Calculated properties

According to r2SCAN, the (110) surface of MoZn6 (space group Fm-3m) (ending in half a plane of Zn over MoZn2) has an E_surf of 1.56 J m⁻².

At the PBE0 level, La on Hf's site next to Sr on Hf's site in monoclinic HfO2 (space group P21/c) (remark: the host may rearrange around La_Hf–Sr_Hf(-1); the host may rearrange around Sr_Hf(0)) shows a binding energy of the complex (energy released on pairing) for (La_Hf-Sr_Hf)^- from La_Hf^- + Sr_Hf^0 of 0.56 eV.

According to HSE06, Y_Ti-Nb_Ti in anatase titanium dioxide (space group No. 141) (remark: the host may rearrange around Nb_Ti–Y_Ti(+2); the host may rearrange around Y_Ti(+1)) has a binding energy of the complex (energy released on pairing) for Fermi level at the host's own trapped hole's level of -0.06 eV.

At the HSE06 level, the point defect V_O in RhYLa2O6 (space group No. 14) (on the 4e position, fractional coordinates 0.15, 0.04, 0.26) (remark: further charges may be stable) shows a (2+/+) double donor level above the valence band of 0.61 eV, a (2+/+) double donor level below the conduction band of 3.02 eV, a (+/0) donor level above the valence band of 1.33 eV and a (+/0) donor level below the conduction band of 2.30 eV.